With PBE, we obtain for the (11-20) face of rhombohedral AuAg3 (R-3m) (5.9 Å thick film) a γ_surf of 0.90 J/m².
Calculations on the (11-20) face of trigonal InAl2P2As (P3m1) (6.0 Å thick film) with HSE06@PBE yield a CBM depth below vacuum of 4.70 eV.
Calculations on orthorhombic ordered Hf0.5Zr0.5As2 (Pmn21) with MACE-MPA-0 (machine-learned potential) yield a softest optical mode frequency at q = 0 (negative if unstable) of 75.49 cm-1.
With SevenNet-l3i5 (machine-learned potential), we obtain for HfZrTi2N4 (I4/mmm) an average volume per atom of 10.9 Å3/atom.
With LAK, we obtain for a (110)-oriented slab of InP (approx. thickness 8 Å, Sb instead of the outermost P) a CBM depth below vacuum of 3.57 eV.
With r²SCAN+rVV10, we obtain for rhombohedral AlInS3 (R3c) a bulk modulus of 94 GPa.
Calculations on orthorhombic ordered PtGe0.5Si0.5 (Pmn21) with PBE yield an electronic density of states near the Fermi level (within about 0.4 eV) of 0.263 states/eV per atom.
With HSE06, we obtain for rhombohedral ordered InP0.5As0.5 (R3m) a calculated Eg^dir of 0.596 eV.
Calculations on trigonal CSi3 (P3m1) with vdW-DF2 yield an electronic density of states near the Fermi level (within about 0.4 eV) of 0.182 states/eV per atom.
With PET-OMat-S (machine-learned potential), we obtain for monoclinic Hf2Nb4B5 (C2) an E_form of -0.52 eV/atom.
With PBE, we obtain for a free-standing 2D crystal of ScSb3SeTe5 (remark: doubtful) a CBM depth below vacuum of 4.05 eV.
With GFN1-xTB (tight binding), we obtain for monoclinic ordered Sn0.05Ge0.05Si0.9 (Cm) an isotropic aggregate VP of 7.347 km/s, a transverse elastic wave velocity in the polycrystal of 4.101 km/s and a ΘD (elastic) of 481.5 K.